{"compound": "monoclinic tin germanide Sn₃Ge₄", "space_group": "Cm", "system": "neutral vacancy on the germanium sublattice (site 4 of 8), 42-atom simulation cell, Sn-rich chemical potentials", "method": "rev-vdW-DF2", "remark": "doubtful: it includes the strain energy of another functional's geometry", "defect formation enthalpy ΔHf [eV]": 0.94}
{"compound": "trigonal TaSn₂S₃Se₃", "space_group": "P3m1", "system": "neutral sulfur-on-selenium antisite (site 1 of 3), 36-atom host supercell, chemical potentials taken from the elemental phases", "method": "r2SCAN+D3(BJ)", "defect formation enthalpy ΔHf [eV]": -0.36}
{"compound": "rhombohedral titanium molybdenum carbide Ti₂Mo₂C₃", "space_group": "R3̄m", "system": "neutral vacancy on the molybdenum sublattice, 28-atom host supercell, chemical potentials taken from the elemental phases", "method": "HSE", "remark": "doubtful: it includes the strain energy of another functional's geometry", "defect formation enthalpy ΔHf [eV]": 4.56}
{"compound": "tetragonal hafnium nickel arsenide HfNi₇As₂", "space_group": "I4/mmm", "system": "neutral vacancy on the arsenic sublattice, 50-atom host supercell, chemical potentials taken from the elemental phases", "method": "HSE", "remark": "doubtful: it includes the strain energy of another functional's geometry", "defect formation enthalpy ΔHf [eV]": 2.53}
{"compound": "Pd6InSb", "space_group": "P-6m2", "system": "neutral Sb-on-Pd antisite (site 2 of 2), 24-atom cell, from the pure elements", "method": "r²SCAN", "defect formation enthalpy ΔHf [eV]": 0.76}
{"compound": "Rh3CuAl2", "space_group": "P4/mmm", "system": "neutral Rh vacancy (8-fold site), 24-atom cell, from the pure elements", "method": "PET-MAD-S 1.6 (machine-learned potential)", "defect formation enthalpy ΔHf [eV]": 1.48}
{"compound": "triclinic In₃N₂P", "space_group": "P1", "system": "neutral native indium interstitial, 24-atom host supercell, chemical potentials taken from the elemental phases", "method": "MACE-MPA-0+D3(BJ) (machine-learned potential)", "defect formation enthalpy ΔHf [eV]": 2.99}
{"compound": "Sn8Ge2S9Se", "space_group": "P1", "system": "neutral Sn-on-Ge antisite (next to 5 S and 1 Se), 40-atom cell, from the pure elements", "method": "MS-B86bl", "remark": "doubtful: it includes the strain energy of another functional's geometry", "defect formation enthalpy ΔHf [eV]": -0.23}
{"compound": "cubic TiRhCuAl intermetallic", "space_group": "F4̄3m", "system": "neutral aluminum-on-titanium antisite, 32-atom host supercell, chemical potentials taken from the elemental phases", "method": "HSE", "remark": "doubtful: it includes the strain energy of another functional's geometry", "defect formation enthalpy ΔHf [eV]": 0.01}
{"compound": "monoclinic Zr₄GeP₂", "space_group": "P2₁/m", "system": "neutral vacancy on the zirconium sublattice (next to 2 Ge and 2 P), 28-atom host supercell, chemical potentials taken from the elemental phases", "method": "HSE", "remark": "doubtful: it includes the strain energy of another functional's geometry", "defect formation enthalpy ΔHf [eV]": 3.51}
{"compound": "trigonal zirconium chromium germanide ZrCrGe", "space_group": "P31m", "system": "neutral vacancy on the zirconium sublattice, 27-atom host supercell, chemical potentials taken from the elemental phases", "method": "GGA-PBEsol", "defect formation enthalpy ΔHf [eV]": 4.33}
{"compound": "monoclinic magnesium cadmium zinc sulfide MgCd₂Zn₄S₇", "space_group": "Cm", "system": "neutral vacancy on the cadmium sublattice (site 1 of 2), 28-atom host supercell, chemical potentials taken from the elemental phases", "method": "MACE-MPA-0 (machine-learned potential)", "defect formation enthalpy ΔHf [eV]": 3.38}
{"compound": "monoclinic Pt₇PdGe₃Si₅", "space_group": "Pm", "system": "neutral vacancy on the germanium sublattice (next to 2 Ge, 2 Pd and 4 Pt), 32-atom host supercell, chemical potentials taken from the elemental phases", "method": "rev-vdW-DF2", "remark": "doubtful: it includes the strain energy of another functional's geometry", "defect formation enthalpy ΔHf [eV]": 0.59}
{"compound": "trigonal Rh₂Pt₇ intermetallic", "space_group": "P3̄1m", "system": "neutral vacancy on the rhodium sublattice, 27-atom simulation cell, Rh-rich chemical potentials", "method": "HSE", "remark": "doubtful: it includes the strain energy of another functional's geometry", "defect formation enthalpy ΔHf [eV]": 0.75}
{"compound": "YSc2Hf3N6", "space_group": "C2/m", "system": "neutral Sc vacancy, 36-atom cell, from the pure elements", "method": "r²SCAN", "remark": "doubtful", "defect formation enthalpy ΔHf [eV]": 3.37}
{"compound": "Li3LuBr6", "space_group": "C2", "system": "neutral O interstitial, 50-atom cell, from the pure elements", "method": "GGA-PBEsol", "defect formation enthalpy ΔHf [eV]": 0.03}